Ta4C3Si in Pmm2, keeping the Mo4C3Si lattice; rev-vdW-DF2; electronic density of states near the Fermi level (within about 0.2 eV) 0.638 states/eV per atom